r2SCAN+SOC gives the (100) surface of AgCu (No. 129) (5.7 Å slab) a density of states within about 0.2 eV of the Fermi level of 0.309 states/eV per atom.
SG4 predicts that the (110) surface of tantalum(IV) oxide (TaO2) (No. 88) (3.4 Å slab) has a density of states within about 0.2 eV of the Fermi level of 0.501 states/eV per atom.
WC gives the (11-20) surface of PtPd2Te3Se3 (P3m1) (7.8 Å film) a density of states within about 0.2 eV of the Fermi level of 0.445 states/eV per atom.
r2SCAN predicts that palladium(II) metaarsenate (PdAs2O6) (No. 162) has a density of states within about 0.2 eV of the Fermi level of 0.442 states/eV per atom.
r2SCAN+SOC gives the (110) surface of Pt5Au4 (No. 139) (12.0 Å slab) a density of states within about 0.2 eV of the Fermi level of 0.844 states/eV per atom.
r2SCAN gives the (100) surface of Ag7Cu2 (No. 2) (19.2 Å slab) (remark: doubtful: a label or description may not fit the structure that was computed) a density of states within about 0.2 eV of the Fermi level of 0.256 states/eV per atom.
PBEsol gives the (110) surface of VPt4Pd2 (No. 12) (7.0 Å slab) a density of states within about 0.2 eV of the Fermi level of 0.708 states/eV per atom.
LDA predicts that Mg2CdN2 (No. 139) has a density of states within about 0.2 eV of the Fermi level of 0.222 states/eV per atom.